reaction MoO2(acac)2(g) + 1/2 CH3OH(g) → Mo(s) + 13/2 CO(g) + 4 CH4(g), acac: acetylacetonate by RPBE//rev-vdW-DF2 (remark: this method missed its lab check, putting depositions too far uphill) -> electronic reaction energy ΔEr 4.76 eV, thermodynamic driving force as ΔG of reaction at 200 °C, each gas at 1 bar -2.43 eV, thermodynamic driving force as ΔG of reaction at 300 °C, each gas at 1 bar -3.77 eV, thermodynamic driving force as ΔG of reaction at 400 °C, each gas at 1 bar -5.10 eV
non-crystalline In-Zn oxide of metal composition In:Zn = 1:5, In atom (bonded to 5 O; 2.94 Å from the defect) at an O vacancy (charge +2; the missing O was bonded to 2 In and 2 Zn; nearest metals Zn at 2.3 Å, Zn at 2.4 Å, In at 2.4 Å, In at 2.7 Å and Zn at 2.9 Å) by DFT-r2SCAN (remark: not checked against measurements; a learned potential made the glass; without the cell's charged background, about 0.2 eV higher per unit of positive charge; with the core hole its sign may differ) -> In 1s binding energy shift without final-state effects, relative to the In average in the defect-free film 0.36 eV, ΔEB(In 1s, initial state) with respect to the same site in the defect-free cell 0.10 eV
gas-phase ligand-exchange reaction GeH2Cl2 + BH3 → GeH3Cl + BH2Cl by transition-state theory with Eckart tunneling on CCSD(T)//ωB97X-D3(BJ) (remark: not checked against measurements; its basis overbinds saddles with such heavy atoms, so the barrier is probably too low) -> log10 k_HPL at 100 °C (k in cm³/molecule/s) -19.4, log10 k_HPL at 200 °C (k in cm³/molecule/s) -18.0, log10 k_HPL at 300 °C (k in cm³/molecule/s) -17.2, log10 k_HPL at 400 °C (k in cm³/molecule/s) -16.5
O vacancy with 2 N in place of 2 O beside it near the interface of orthorhombic Hf0.5Zr0.5O2(100) on amorphous SiO2, 0.3 Å into the orthorhombic Hf0.5Zr0.5O2 from interface 1 by DFT-r2SCAN (remark: one site in one model; a metastable level in HSE06; the same calculation in HSE06 missed its lab check) -> E(-1/-2) − Ev, orthorhombic Hf0.5Zr0.5O2 2.94 eV
cubic Si (silicon) (space group Fd-3m), substitutional Rh on the Si site at a perfect 60° dislocation, Burgers vector 1/2⟨110⟩, line along ⟨110⟩, glide plane (111), core structure: glide set, with a 5/7 ring and its core atoms paired along the line, one defect per 15.4 Å of line by DFT-r2SCAN -> dNN(Rh), bulk, q = +1 2.33 Å, Lowdin charge of Rh, bulk defect in charge state +1 0.17 e
transition state in the aqueous cleavage of the Si-Ge bond of SiH3-GeH3 (a cluster model of SiGe) by HF with H3O⁺, 3 further explicit waters, etchant at 1 mol/L, its parts already together, direct path with no adduct; at this point: Si-F forms, Si-Ge breaks and 3 H transfers by B3LYP-D4/C-PCM -> d(Si–Ge) for the bond to the leaving group 2.819 Å, modulus of the imaginary frequency ωi 102 1/cm, length of the forming Si–F bond 1.737 Å, angle between the forming bond and the leaving-group bond 171 deg
wurtzite AlN (space group P63mc), interstitial H next to interstitial N, charge +1, C1 symmetry, local vibrational mode: the highest of 4, mainly a stretch of N-H by DFT-r2SCAN -> fraction of the mode's kinetic energy localized on the defect's H atom 0.94, fraction of the mode's kinetic energy localized on the defect's N atom 0.06, inclination to the c axis of the motion of the hydrogen atom in the defect 83 deg
protonolysis reaction TaBr3I2(g) + HI(g) → TaBr2I3(g) + HBr(g) by ωB97M-V//ωB97X-D3(BJ) (remark: this method missed its lab check on activation energies) -> ΔH‡ (298 K, singlet path, vs. separated reactants) 29.1 kJ mol⁻¹